Simulation summary

r²SCAN gives Sr4Nb3O10 [Pbca] (wavelength: 633, thickness: 10) a plasma energy (minimum over polarisation directions) of 1.22 eV, an intermediate principal plasma energy normalized to the largest of 1, a width of the transparency window above the lowest plasmon of 2.73 eV, a reflectance (633 nm) of 60 %, a localised surface plasmon Q factor (−ε_1/ε_2) for 633 nm light of 1.48 and a CIELAB lightness of 35.
r²SCAN predicts that Ca3Ru2O7 [Cmc21] has a plasma energy (minimum over polarisation directions) of 0.29 eV, an intermediate principal plasma energy normalized to the largest of 0.73, a solar absorptance of a flat surface of 71 %, a daylight transmittance at a film thickness of 10 nm of 79 %, a localised surface plasmon Q factor (−ε_1/ε_2) for 633 nm light of 0.00 and a reflectance (633 nm) of 15 %.
r²SCAN predicts that La4GeAsTe2 [P2/m] has a plasma energy (minimum over polarisation directions) of 2.87 eV, an intermediate principal plasma energy normalized to the largest of 0.99, a solar absorptance of a flat surface of 67 %, a daylight transmittance at a film thickness of 10 nm of 51 %, a localised surface plasmon Q factor (−ε_1/ε_2) for 633 nm light of 0.00 and a reflectance (633 nm) of 27 %.
r²SCAN predicts that Ca2PtGe3 [P6/mmm] has a plasma energy (minimum over polarisation directions) of 2.99 eV, an intermediate principal plasma energy normalized to the largest of 0.77, a solar absorptance of a flat surface of 52 %, a daylight transmittance at a film thickness of 200 nm of 0.00 %, a localised surface plasmon Q factor (−ε_1/ε_2) for 555 nm light of 0.00 and a reflectance (555 nm) of 46 %.
r²SCAN gives Sr3Ge2N2 [P21/m] a plasma energy (minimum over polarisation directions) of 0.49 eV, an intermediate principal plasma energy normalized to the largest of 0.16, a solar absorptance of a flat surface of 69 %, a daylight transmittance at a film thickness of 10 nm of 51 %, a localised surface plasmon Q factor (−ε_1/ε_2) for 633 nm light of 0.00 and a reflectance (633 nm) of 26 %.
r²SCAN predicts that TiOF [P4/mmm] has a plasma energy (minimum over polarisation directions) of 3.40 eV, an intermediate principal plasma energy normalized to the largest of 1, a solar absorptance of a flat surface of 32 %, a daylight transmittance at a film thickness of 10 nm of 90 %, a localised surface plasmon Q factor (−ε_1/ε_2) for 633 nm light of 4.65 and a reflectance (633 nm) of 60 %.
r2SCAN+rVV10 gives Ni3GeS [Pnma] (wavelength: 633, thickness: 10) a plasma energy (minimum over polarisation directions) of 2.20 eV, an intermediate principal plasma energy normalized to the largest of 0.94, a reflectance (633 nm) of 52 %, a localised surface plasmon Q factor (−ε_1/ε_2) for 633 nm light of 0.00, a CIELAB lightness of 77 and an a* value of -2.
r2SCAN+rVV10 gives NiVTe2 [P-3m1] (wavelength: 1550, thickness: 10) a plasma energy (minimum over polarisation directions) of 1.03 eV, an intermediate principal plasma energy normalized to the largest of 0.78, a reflectance (1550 nm) of 51 %, a localised surface plasmon Q factor (−ε_1/ε_2) for 1550 nm light of 0.00, a CIELAB lightness of 66 and an a* value of 4.